According to r2SCAN+U, PbUCl6 (space group P-31c, no. 163) has an E_f of -1.81 eV/atom.

At the r2SCAN level, ordered ZrSiTe0.5S0.5 (space group P4mm, no. 99) shows an E_f of -1.09 eV/atom.

At the r2SCAN level, GdPdSn (space group Pnma, no. 62) shows an E_f of -0.94 eV/atom.

At the r2SCAN+rVV10 level, NaAgPo (space group P4/nmm) shows an E_f of -0.49 eV/atom.